Compound & System & Method & Remark & Result \\
\hline
N/Mo(100) (bcc) with one N adatom per cell & 159 Å² surface cell & LAK + Boltzmann transport & the same calculation in r2SCAN missed its lab check; the bare face reconstructs in this cell & diffuseness 1 - p of electron scattering (share of drift momentum lost, 0 if specular) 0.737; added resistivity times thickness per surface of a thick film 9.90 μΩ cm nm; diffuse-scattering cross-section per defect 16.4 Å²; rise in resistivity times thickness over the clean surface's, scaled to one defect per nm² 2.21 μΩ cm nm \\
fcc Cu(100) with 7.8 Ti atoms per nm², deposited at random and annealed & mean of 2 samples, 102 Å² surface cell & LAK + Boltzmann transport & the same calculation in r2SCAN missed its lab check; the added atoms have clustered & diffuseness 1 - p of electron scattering (share of drift momentum lost, 0 if specular) 1.016; added resistivity times thickness per surface of a thick film 11.59 μΩ cm nm \\
fcc Rh(100) with a thin Al$_2$O$_3$ capping layer generated by melt-quench & layer of 52 atoms per nm², mean of 2 samples, 116 Å² surface cell & LAK + Boltzmann transport & the same calculation in r2SCAN missed its lab check; a learned potential made the layer & diffuseness 1 - p of electron scattering (share of drift momentum lost, 0 if specular) 0.723; added resistivity times thickness per surface of a thick film 4.77 μΩ cm nm \\
hcp Ru(10-10) roughened by a compact island of about half a monolayer of its own atoms & cut with its top layer 0.78 Å above the next, 92 Å² surface cell & PBEsol + Boltzmann transport & the same calculation in r2SCAN missed its lab check & diffuseness 1 - p of electron scattering (share of drift momentum lost, 0 if specular) 0.847; added resistivity times thickness per surface of a thick film (averaged over current directions) 5.75 μΩ cm nm; added resistivity times thickness per surface of a thick film (current along [1-210]) 7.88 μΩ cm nm; added resistivity times thickness per surface of a thick film (current along [0001]) 3.62 μΩ cm nm \\
O/ScAl(110), CsCl-type substrate, O coverage of 16.3 atoms/nm² after random deposition and anneal & mean of 2 samples, 128 Å² surface cell & PBEsol + Boltzmann transport & the same calculation in r2SCAN missed its lab check on pure metals; the bare face reconstructs in this cell & diffuseness 1 - p of electron scattering (share of drift momentum lost, 0 if specular) 0.473; added resistivity times thickness per surface of a thick film (averaged over current directions) 17.94 μΩ cm nm; added resistivity times thickness per surface of a thick film (current along [001]) 17.39 μΩ cm nm; added resistivity times thickness per surface of a thick film (current along [1-10]) 18.47 μΩ cm nm \\
ideal flat Al-terminated NiAl(210) surface in the CsCl-type phase, free of adsorbates & primitive surface cell & PBEsol + Boltzmann transport & the same calculation in r2SCAN missed its lab check on pure metals & diffuseness 1 - p of electron scattering (share of drift momentum lost, 0 if specular) 0.807; added resistivity times thickness per surface of a thick film (averaged over current directions) 10.51 μΩ cm nm; added resistivity times thickness per surface of a thick film (current along [001]) 7.86 μΩ cm nm; added resistivity times thickness per surface of a thick film (current along [1-20]) 13.17 μΩ cm nm; diffuseness 1 - p of electron scattering (share of drift momentum lost, 0 if specular) (before relaxation) 0.812; added resistivity times thickness per surface of a thick film (if it were fully diffuse) 13.03 μΩ cm nm \\
D022 Al3Hf(112) with one adsorbed F atom per cell & 116 Å² surface cell & r2SCAN + Boltzmann transport & this method missed its lab check on pure metals & diffuseness 1 - p of electron scattering (share of drift momentum lost, 0 if specular) 0.853; added resistivity times thickness per surface of a thick film (averaged over current directions) 22.61 μΩ cm nm; added resistivity times thickness per surface of a thick film (current along [11-1]) 27.77 μΩ cm nm; added resistivity times thickness per surface of a thick film (current along [1-10]) 17.46 μΩ cm nm; diffuse-scattering cross-section per defect 17.2 Å²; rise in resistivity times thickness over the clean surface's, scaled to one defect per nm² 4.57 μΩ cm nm \\
fcc Ir(110) with a thin IrO$_2$ capping layer generated by melt-quench & layer of 43 atoms per nm², mean of 2 samples, 125 Å² surface cell & LAK + Boltzmann transport & the same calculation in r2SCAN missed its lab check; a learned potential made the layer & diffuseness 1 - p of electron scattering (share of drift momentum lost, 0 if specular) 0.858; added resistivity times thickness per surface of a thick film (averaged over current directions) 6.08 μΩ cm nm; added resistivity times thickness per surface of a thick film (current along [1-10]) 4.90 μΩ cm nm; added resistivity times thickness per surface of a thick film (current along [001]) 7.26 μΩ cm nm \\
fcc Ir(111) surface with one Ru adatom per surface cell & 102 Å² surface cell & r2SCAN + Boltzmann transport & this method missed its lab check & diffuseness 1 - p of electron scattering (share of drift momentum lost, 0 if specular) 0.756; added resistivity times thickness per surface of a thick film 4.43 μΩ cm nm; diffuse-scattering cross-section per defect 25.7 Å²; rise in resistivity times thickness over the clean surface's, scaled to one defect per nm² 1.51 μΩ cm nm \\
fcc Rh(100) roughened by 0.75 monolayer of its own atoms on random lattice sites & mean of 2 samples, 116 Å² surface cell & PBEsol + Boltzmann transport & the same calculation in r2SCAN missed its lab check & diffuseness 1 - p of electron scattering (share of drift momentum lost, 0 if specular) 0.836; added resistivity times thickness per surface of a thick film 5.60 μΩ cm nm \\
O/Ag(111) (fcc Ag) at 4.3 O atoms/nm² after random deposition and annealing & mean of 2 samples, 117 Å² surface cell & PBEsol + Boltzmann transport & the same calculation in r2SCAN missed its lab check; some of the deposited atoms didn't stay & diffuseness 1 - p of electron scattering (share of drift momentum lost, 0 if specular) 0.707; added resistivity times thickness per surface of a thick film 10.82 μΩ cm nm \\
N-adsorbed CuAl$_2$(001) (θ phase, Al-terminated, one adatom per supercell) & 144 Å² surface cell & LAK + Boltzmann transport & the same calculation in r2SCAN missed its lab check on pure metals & diffuseness 1 - p of electron scattering (share of drift momentum lost, 0 if specular) 0.340; added resistivity times thickness per surface of a thick film 6.87 μΩ cm nm; diffuse-scattering cross-section per defect 23.1 Å²; rise in resistivity times thickness over the clean surface's, scaled to one defect per nm² 4.67 μΩ cm nm \\